Simulation summary

Pb$_{3}$MnLa$_{5}$ in Pbcm; DFT-r2SCAN; logarithmic derivative of the magnetic moment with respect to volume: 0.25; incompressibility K: 47.6 GPa
Ti3Co2Ga3 in P-62m; DFT-r2SCAN; logarithmic derivative of the magnetic moment with respect to volume: 3.22; incompressibility K: 143 GPa
Tb2Tl in Pmmn; DFT-r2SCAN (remark: 4f moments left out); logarithmic derivative of the magnetic moment with respect to volume: 0.17; incompressibility K: 57.4 GPa
WCr$_{2}$BiO$_{8}$ in Cmmm; r2SCAN+U; logarithmic derivative of the magnetic moment with respect to volume: 0.26; incompressibility K: 200 GPa
SnRuMn$_{2}$ in I$\bar{4}$m2; DFT-r2SCAN; logarithmic derivative of the magnetic moment with respect to volume: 0.69; incompressibility K: 134 GPa
Pt$_{5}$Pd$_{2}$Ni in I4/mmm; DFT-r2SCAN; logarithmic derivative of the magnetic moment with respect to volume: 1.26; incompressibility K: 231 GPa
NbTaY$_{2}$Si$_{2}$ in P$\bar{4}$m2; DFT-r2SCAN; logarithmic derivative of the magnetic moment with respect to volume: 0.45; incompressibility K: 110 GPa
VYGe$_{3}$ in P6$_{3}$/mmc; DFT-r2SCAN; logarithmic derivative of the magnetic moment with respect to volume: 2.38; incompressibility K: 96.0 GPa
Ce6Mg23Si in Fm-3m; DFT-r2SCAN; logarithmic derivative of the magnetic moment with respect to volume: 0.20; incompressibility K: 38.8 GPa
CrCuTeO$_{6}$ in P4$_{2}$nm; DFT-r2SCAN; logarithmic derivative of the magnetic moment with respect to volume: 0.29; incompressibility K: 202 GPa
PdRhNi$_{2}$ in P4/mmm; DFT-r2SCAN; logarithmic derivative of the magnetic moment with respect to volume: 0.71; incompressibility K: 212 GPa
YCu3Pt4O12 in Im-3; DFT-r2SCAN; logarithmic derivative of the magnetic moment with respect to volume: 0.35; incompressibility K: 230 GPa
In$_{3}$AgLa$_{4}$ in P4/mmm; DFT-r2SCAN; logarithmic derivative of the magnetic moment with respect to volume: 0.96; incompressibility K: 49.4 GPa
Fe$_{9}$ZrY$_{2}$ in R$\bar{3}$m; DFT-r2SCAN; logarithmic derivative of the magnetic moment with respect to volume: 0.84; incompressibility K: 113 GPa
Ta4VFe3 in Pmmm; DFT-r2SCAN; logarithmic derivative of the magnetic moment with respect to volume: 2.62; incompressibility K: 207 GPa
Sr2CoO3Cl in P21/m; r2SCAN+U; logarithmic derivative of the magnetic moment with respect to volume: 0.15; incompressibility K: 65.7 GPa
InZrSc$_{6}$ in P4/mmm; DFT-r2SCAN; logarithmic derivative of the magnetic moment with respect to volume: 2.78; incompressibility K: 63.0 GPa
Co$_{4}$Y$_{3}$ in Immm; DFT-r2SCAN; logarithmic derivative of the magnetic moment with respect to volume: 1.08; incompressibility K: 84.5 GPa
V6Ga2N in I4/mmm; DFT-r2SCAN; logarithmic derivative of the magnetic moment with respect to volume: 4.44; incompressibility K: 176 GPa
NbYbO$_{4}$ in C2/c; DFT-r2SCAN; logarithmic derivative of the magnetic moment with respect to volume: 0.01; incompressibility K: 156 GPa
ZnCoFeNb in F$\bar{4}$3m; DFT-r2SCAN; logarithmic derivative of the magnetic moment with respect to volume: 1.84; incompressibility K: 156 GPa
In$_{3}$Co$_{2}$ in C2/m; DFT-r2SCAN; logarithmic derivative of the magnetic moment with respect to volume: 1.16; incompressibility K: 84.9 GPa
AgCaSr$_{2}$Ba in P4/mmm; DFT-r2SCAN; logarithmic derivative of the magnetic moment with respect to volume: 0.08; incompressibility K: 17.0 GPa
Al$_{2}$AgSe$_{4}$ in I$\bar{4}$; r2SCAN+rVV10; logarithmic derivative of the magnetic moment with respect to volume: 2.19; incompressibility K: 36.4 GPa
Fe$_{6}$LaSi$_{6}$ in P6/mmm; DFT-r2SCAN; logarithmic derivative of the magnetic moment with respect to volume: 1.11; incompressibility K: 135 GPa
Hf$_{3}$CrSe$_{6}$ in R$\bar{3}$; DFT-r2SCAN; logarithmic derivative of the magnetic moment with respect to volume: 0.40; incompressibility K: 45.9 GPa
IrOF2 in Pca21; r2SCAN+rVV10; logarithmic derivative of the magnetic moment with respect to volume: 0.35; incompressibility K: 66.6 GPa
InO$_{2}$F$_{4}$ in C2/m; r2SCAN+rVV10; logarithmic derivative of the magnetic moment with respect to volume: 0.49; incompressibility K: 72.8 GPa
InZnTiHf in P4mm; DFT-r2SCAN; logarithmic derivative of the magnetic moment with respect to volume: 1.33; incompressibility K: 106 GPa
FeHC$_{5}$O$_{4}$ in C2/m; DFT-r2SCAN; logarithmic derivative of the magnetic moment with respect to volume: -0.38; incompressibility K: 44.7 GPa
Mn$_{2}$Sr$_{2}$P$_{2}$N in C2/m; DFT-r2SCAN; logarithmic derivative of the magnetic moment with respect to volume: 0.71; incompressibility K: 63.6 GPa
In$_{3}$AgBa$_{2}$ in Cm; DFT-r2SCAN; logarithmic derivative of the magnetic moment with respect to volume: -3.43; incompressibility K: 33.6 GPa